First-principles data

rVV10 gives TaW3S4Se4 (Imm2) (-1.6% (010) biaxial strain) an average volume per atom of 19.9 A^3/atom.
r2SCAN meta-GGA gives InAl2N2Sb (P3m1) a formation energy of -0.26 eV/atom.
DD-r2SCANH gives ordered Ba0.25Sr0.75O2 (Pmm2) a theoretical E_g^dir of 6.481 eV and a median optical transition energy of 13.62 eV.
r2SCAN meta-GGA predicts that MnRh2In (P4/mmm) (-2% (001) biaxial strain) has an average volume per atom of 15.0 A^3/atom.
GGA-PBEsol predicts that VFeGa (I4mm) has an average volume per atom of 12.1 A^3/atom.
DFT-LDA predicts that C3H20N4Se10 (Fmm2) (remark: doubtful: it includes the strain energy of another functional's geometry) has a formation energy of -0.18 eV/atom.
HSE06 hybrid DFT gives In3AsSb2 (Cm) (under uniaxial strain of +0.8% in the [010] direction) a theoretical band gap of 0.00 eV.
DFT-LDA gives CsNa2AgO2 (I4/mmm) a formation energy of -1.28 eV/atom.